First-principles data

r2SCAN gives a Ga atom (with a share of the trapped electrons; neighbours O at 1.91, 1.92 and 1.95 Å; nearest metal In at 2.67 Å; 1.71 Å from the defect) at an O vacancy with one H 3.5 Å away (charge -1; as H on metal; the missing O was bonded to 1 In and 2 Ga; the metals nearest to the vacant site are In at 1.5 Å, Ga at 1.7 Å, In at 2.6 Å, Ga at 2.9 Å and Ga at 3.2 Å) in amorphous multicomponent oxide with In, Ga and Zn cations in a mole ratio of 1:2:1 (remark: not checked against measurements; a learned potential made the glass; metals trap two of the electrons, and in HSE06 such forms are almost never as stable as charge +1; without the cell's charged background, about 0.2 eV higher per unit of positive charge; with the core hole its sign may differ) an initial-state Ga 1s core-level binding energy shift relative to the Ga average in the defect-free film of -0.14 eV and an initial-state ΔBE(Ga 1s) vs. the same atom without the defect of -0.19 eV.
r2SCAN gives a Ga atom (bonded to 4 O; 3.50 Å from the defect) at an O vacancy (charge +2; the missing O was bonded to 3 Ga; nearest metals Ga at 1.8 Å, Ga at 1.9 Å, Ga at 3.3 Å, Ga at 3.5 Å and Ga at 3.6 Å) in amorphous In-Ga-O with In:Ga = 1:5 (remark: not checked against measurements; a learned potential made the glass; includes a lasting rearrangement of the glass; without the cell's charged background, about 0.2 eV higher per unit of positive charge; with the core hole its sign may differ) an initial-state Ga 1s core-level binding energy shift relative to the Ga average in the defect-free film of 0.11 eV and an initial-state ΔBE(Ga 1s) vs. the same atom without the defect of -0.14 eV.
r2SCAN predicts that a Ga atom (bonded to 4 O; 3.15 Å from the defect) at an O vacancy with one H 3.7 Å away (charge -1; as H on metal; the missing O was bonded to 1 Ga and 3 Zn; the metals nearest to the vacant site are Ga at 1.3 Å, Ga at 1.7 Å, Zn at 2.3 Å, Zn at 3.3 Å and Zn at 3.4 Å) in amorphous multicomponent oxide with In, Ga and Zn cations in a mole ratio of 1:3:6 (remark: not checked against measurements; a learned potential made the glass; metals trap two of the electrons, and in HSE06 such forms are almost never as stable as charge +1; without the cell's charged background, about 0.2 eV higher per unit of positive charge; with the core hole its sign may differ) has an initial-state Ga 1s core-level binding energy shift relative to the Ga average in the defect-free film of 0.59 eV and an initial-state ΔBE(Ga 1s) vs. the same atom without the defect of 0.17 eV.
r2SCAN gives a Ga atom (bonded to 5 O; to 6 O without the defect; 2.38 Å from the defect) at an O vacancy (charge +2; the missing O was bonded to 3 Ga; nearest metals Ga at 2.4 Å, Ga at 2.8 Å, Ga at 2.9 Å, Ga at 3.2 Å and Ga at 3.3 Å) in amorphous multicomponent oxide with In, Ga and Zn cations in a mole ratio of 1:4:1 (remark: not checked against measurements; a learned potential made the glass; includes a lasting rearrangement of the glass; without the cell's charged background, about 0.2 eV higher per unit of positive charge; with the core hole its sign may differ) an initial-state Ga 1s core-level binding energy shift relative to the Ga average in the defect-free film of 0.17 eV and an initial-state ΔBE(Ga 1s) vs. the same atom without the defect of 0.19 eV.
r2SCAN gives a Ga atom (bonded to 4 O; to 5 O without the defect; 2.27 Å from the defect) at an O vacancy with one H 3.4 Å away (charge -1; as H on metal; the missing O was bonded to 2 Ga and 2 Zn; the metals nearest to the vacant site are Zn at 1.3 Å, Zn at 1.6 Å, Ga at 2.3 Å, In at 2.8 Å and Ga at 3.2 Å) in InGaZnO4 quenched into the amorphous state at 3 K ps⁻¹ (remark: not checked against measurements; a learned potential made the glass; it may ionize in a larger cell; metals trap two of the electrons, and in HSE06 such forms are almost never as stable as charge +1; without the cell's charged background, about 0.2 eV higher per unit of positive charge; with the core hole its sign may differ) an initial-state Ga 1s core-level binding energy shift relative to the Ga average in the defect-free film of 0.15 eV and an initial-state ΔBE(Ga 1s) vs. the same atom without the defect of 0.18 eV.
r2SCAN predicts that a Ga atom (bonded to 4 O; 2.41 Å from the defect) at interstitial H (charge +1; as a hydroxyl; nearest metals Ga at 2.4 Å, Zn at 2.4 Å, Ga at 2.6 Å, Ga at 3.1 Å and Ga at 3.3 Å) in amorphous Ga-Zn-O with Ga:Zn = 2:1 (remark: not checked against measurements; a learned potential made the glass; without the cell's charged background, about 0.2 eV higher per unit of positive charge; with the core hole its sign may differ) has an initial-state Ga 1s core-level binding energy shift relative to the Ga average in the defect-free film of 0.33 eV and an initial-state ΔBE(Ga 1s) vs. the same atom without the defect of 0.31 eV.
r2SCAN predicts that a Ga atom (bonded to 5 O; 3.89 Å from the defect) at interstitial H (charge -1; as H on metal; nearest metals Ga at 1.5 Å, Ga at 2.5 Å, Ga at 2.8 Å, Ga at 3.2 Å and Ga at 3.4 Å) in amorphous Ga2O3 (remark: not checked against measurements; a learned potential made the glass; usually not the lowest form at this charge; without the cell's charged background, about 0.2 eV higher per unit of positive charge; with the core hole its sign may differ) has an initial-state Ga 1s core-level binding energy shift relative to the Ga average in the defect-free film of 0.12 eV and an initial-state ΔBE(Ga 1s) vs. the same atom without the defect of -0.33 eV.
r2SCAN predicts that a Ga atom (neighbours O at 1.75, 1.78 and 1.80 Å; nearest metal Zn at 3.12 Å; 2.46 Å from the defect) at an O vacancy (charge +2; the missing O was bonded to 1 Ga and 2 Zn; nearest metals Zn at 2.1 Å, Zn at 2.1 Å, Ga at 2.5 Å, Zn at 2.9 Å and Zn at 3.3 Å) in amorphous Ga-Zn-O with Ga:Zn = 1:2 (remark: not checked against measurements; a learned potential made the glass; includes a lasting rearrangement of the glass; without the cell's charged background, about 0.2 eV higher per unit of positive charge; with the core hole its sign may differ) has an initial-state Ga 1s core-level binding energy shift relative to the Ga average in the defect-free film of 0.98 eV and an initial-state ΔBE(Ga 1s) vs. the same atom without the defect of 1.62 eV.